When monoclinic Ge2SeSnTe2 (Cm) is calculated with PBE (remark: doubtful: the gap is so narrow that the bands may be inverted), the mh* (harmonic average over directions) is 0.278 m0.
When monoclinic MoSTe3W (C2/m) is calculated with LDA, the mh* (harmonic average over directions) is 2.093 m0.
We ran r²SCAN on orthorhombic BaHfO6SrTi (Pmm2) (remark: doubtful) and found that its mh* (harmonic average over directions) is 1.288 m0.
We ran r2SCAN+D3(BJ) on monoclinic Al2As8Ga3In3 (Pm) and found that its mh* (harmonic average over directions) is 0.150 m0.